{"compound": "Li3PS3O", "space_group": "Cm", "method": "DFT (PBEsol)", "average nearest-neighbor distance for oxygen atoms [Å]": 1.576, "average nearest-neighbor distance for sulfur atoms [Å]": 2.043}
{"compound": "monoclinic Ba2IrCuS4O2", "space_group": "No. 12", "method": "DFT (PBEsol)", "average nearest-neighbor distance for oxygen atoms [Å]": 1.873, "average nearest-neighbor distance for sulfur atoms [Å]": 2.223}
{"compound": "monoclinic Ba4Mo2SO7", "space_group": "No. 12", "method": "r2SCAN meta-GGA", "average nearest-neighbor distance for oxygen atoms [Å]": 2.066, "average nearest-neighbor distance for sulfur atoms [Å]": 2.275}